First-principles data

crystal & symmetry & functional & result \\
\hline
RbSn₂Br₅ & I4/mcm & r²SCAN+rVV10 & E above hull 0.0 meV/atom; cohesive energy 3.06 eV per atom; crystal density 4.71 g/cm^3; formation energy with SOC -1.152 eV per atom \\
CuNiF₅ & P-1 & r²SCAN+U & E above hull 102 meV/atom; crystal density 4.21 g/cm^3 \\